Zn2SiS4 (space group I-4, tetragonal) | B3LYP | computed minimum direct energy gap 4.03 eV | crystal density 3.19 g/cm3 | energy relative to competing phases 55 meV/atom
CaSeO4 (space group Pbcn) | Boltzmann equation in r2SCAN | ratio of coherence conductivity κ_c to total lattice thermal conductivity κ_L at 300 K (BTE with the r2SCAN functional) 9.00 % | anisotropy factor κ_lat(max)/κ_lat(min) at T = 300 K from the BTE with the r2SCAN meta-GGA 2.62 | r2SCAN BTE phonon thermal conductivity κ_ph in the direction of poorest heat conduction at 300 K 2.42 W/m-K | mean ratio of phonon line width to phonon frequency at 300 K (DFT-BTE, r2SCAN) 1.90 % | Tr(κ_L)/3 (r2SCAN, T = 300 K) 4.57 W/m-K
ZnCoFe4O8 (space group F-43m) | Boltzmann equation in the hybrid HSE06 (remark: without scattering by spins) | highest-to-lowest directional ratio of lattice thermal conductivity κ_l at 300 K obtained by solving the BTE with HSE06 1.00 | min. principal κ_L (300 K, BTE, HSE06) 18.89 W/m-K | HSE06 lattice thermal conductivity κ_lat at 300 K, averaged over x, y and z 18.89 W/m-K
Pb8U3Te5O32 (space group P-1) | r²SCAN | lattice thermal conductivity along the a axis at 300 K from the Boltzmann transport equation with r2SCAN 1.49 W/m-K | κ_L along b at 300 K (r2SCAN, phonon BTE) 1.69 W/m-K | c-axis phonon thermal conductivity κ_ph at T = 300 K (Boltzmann transport equation, r²SCAN meta-GGA) 1.50 W/m-K | MFP below which phonons contribute 50% of κ_lat at 300 K (r²SCAN, BTE) 11.6 nm | Tr(κ_L)/3 of the isotopically pure material at 300 K (BTE, r2SCAN functional) 1.56 W/m-K | r2SCAN BTE 4ph share of heat-carrying phonon scattering at T = 300 K 8.8 %